## SiH2F2/MoSi2(110) (tetragonal phase, Mo/Si-terminated)
detailed balance with unit sticking on optB88-vdW//rev-vdW-DF2 results
remark: the same calculation in rev-vdW-DF2 missed its lab check on binding energies
common logarithm of the desorption rate coefficient k_des in s⁻¹ at 200 °C: 4.4
common logarithm of the desorption rate coefficient k_des in s⁻¹ at 300 °C: 6.5
common logarithm of the desorption rate coefficient k_des in s⁻¹ at 400 °C: 7.9

## Al(CH3CH(CH3)O)I2 adsorbed on Al-terminated Al3Ti(110)
detailed balance with unit sticking on rev-vdW-DF2 results
remark: this method missed its lab check on binding energies
common logarithm of the desorption rate coefficient k_des in s⁻¹ at 200 °C: -11.7
common logarithm of the desorption rate coefficient k_des in s⁻¹ at 300 °C: -6.4
common logarithm of the desorption rate coefficient k_des in s⁻¹ at 400 °C: -2.8

## adsorbed PH3 on Si-terminated CoSi2(111)
detailed balance with unit sticking on optB88-vdW//rev-vdW-DF2 results
remark: the same calculation in rev-vdW-DF2 missed its lab check on binding energies
common logarithm of the desorption rate coefficient k_des in s⁻¹ at 200 °C: 5.2
common logarithm of the desorption rate coefficient k_des in s⁻¹ at 300 °C: 7.2
common logarithm of the desorption rate coefficient k_des in s⁻¹ at 400 °C: 8.5

## Ru(10-15)-adsorbed BH2N(C(CH3)(NCH3))(CH3)
detailed balance with unit sticking on rev-vdW-DF2 results
remark: this method missed its lab check on binding energies
common logarithm of the desorption rate coefficient k_des in s⁻¹ at 200 °C: -18.7
common logarithm of the desorption rate coefficient k_des in s⁻¹ at 300 °C: -11.9
common logarithm of the desorption rate coefficient k_des in s⁻¹ at 400 °C: -7.2

## CH2CHCCH adsorbed on Al-terminated Al3Ta(110)
detailed balance with unit sticking on r2SCAN+rVV10//rev-vdW-DF2 results
remark: the same calculation in rev-vdW-DF2 missed its lab check on binding energies
common logarithm of the desorption rate coefficient k_des in s⁻¹ at 200 °C: -4.0
common logarithm of the desorption rate coefficient k_des in s⁻¹ at 300 °C: 0.1
common logarithm of the desorption rate coefficient k_des in s⁻¹ at 400 °C: 2.9

## HCHO on the Al-terminated (001) surface of θ-phase CuAl2
detailed balance with unit sticking on rev-vdW-DF2 results
remark: this method missed its lab check on binding energies
common logarithm of the desorption rate coefficient k_des in s⁻¹ at 200 °C: -8.6
common logarithm of the desorption rate coefficient k_des in s⁻¹ at 300 °C: -4.1
common logarithm of the desorption rate coefficient k_des in s⁻¹ at 400 °C: -0.9

## HMe-amd adsorbed on Si-terminated MnP-type RhSi(011) (axes b < a < c), HMe-amd: N,N'-dimethylacetamidine
detailed balance with unit sticking on RPBE//rev-vdW-DF2 results
remark: the same calculation in rev-vdW-DF2 missed its lab check on binding energies
common logarithm of the desorption rate coefficient k_des in s⁻¹ at 200 °C: 7.5
common logarithm of the desorption rate coefficient k_des in s⁻¹ at 300 °C: 9.2
common logarithm of the desorption rate coefficient k_des in s⁻¹ at 400 °C: 10.4

## Si(CH3)3(OH) adsorbed on Mo(110)
detailed balance with unit sticking on optB88-vdW//rev-vdW-DF2 results
remark: the same calculation in rev-vdW-DF2 missed its lab check on binding energies
common logarithm of the desorption rate coefficient k_des in s⁻¹ at 200 °C: 5.6
common logarithm of the desorption rate coefficient k_des in s⁻¹ at 300 °C: 7.5
common logarithm of the desorption rate coefficient k_des in s⁻¹ at 400 °C: 8.8